{"compound": "α-quartz GeO2", "space_group": "#152", "system": "oxygen divacancy (V_{O}–V_{O}), charge -1, spin 1/2, about C2 symmetry, nucleus: Ge with 2 O at 1.83 Å, with the most spin", "method": "HSE", "germanium-73 quadrupole coupling constant (QCC) [MHz]": 38.5, "quadrupolar asymmetry parameter η_Q": 0.50, "site spin magnetisation (Voronoi-cell integration) [electrons]": 0.241, "net s-electron spin within the atom's projector augmented-wave sphere [electrons]": 0.136, "p-orbital spin population in the atom's PAW sphere [electrons]": 0.050, "integrated d spin density inside the atomic PAW sphere [electrons]": 0.001}